Formula, Method, Remark, Rh-Cl internuclear distance to the outgoing ligand in the undissociated reactant [angstrom], Total Mayer-Wiberg bond order to the leaving ligand, "Relaxed force constant of the cleaved bond, before cleavage [N/m]", net charge on the dissociating ligand in the undissociated reactant from Bader analysis [e], Unrelaxed electronic dissociation energy [kJ/mol]
gas-phase reaction RhCl → Rh + Cl, PBE0-D3(BJ), spin-orbit coupling is treated only roughly, 2.256, 0.77, 198, -0.55, 376